Simulation summary

We ran RPBE on V_Mo at C11b MoSi2(001) surfaces terminated by Si (ideal bulk truncation, energetically most favorable termination) (remark: the same calculation in r2SCAN missed its lab check on pure metals' adatoms; a lower path may exist; this ideal face wouldn't be stable in equilibrium; may not be converged with the cell's size) and found that its ΔE_f + ΔE_m for diffusive transport, stoichiometric crystal at 300 °C is 2.80 eV.